## gaseous GaMe(NHMe)⁺, singlet, cation of: methyl(methylamido)gallium
ωB97X-D3(BJ) results
zero-point vibrational energy: 2.476 eV

## gaseous GeH3(OH)⁺, doublet, cation of: hydroxygermane
ωB97X-D3(BJ) results
zero-point vibrational energy: 0.932 eV
lowest harmonic vibrational frequency: 309 cm-1
maximum harmonic vibrational wavenumber: 3689 cm-1

## gaseous B(CF3)Cl2⁻, doublet, anion of: dichloro(trifluoromethyl)borane
ωB97X-D3(BJ) results
zero-point vibrational energy: 0.526 eV
lowest harmonic vibrational frequency: 53 cm-1
maximum harmonic vibrational wavenumber: 1261 cm-1

## gaseous NiF(OH)⁻, doublet, anion of: fluoro(hydroxo)nickel
ωB97X-D3(BJ) results
zero-point vibrational energy: 0.371 eV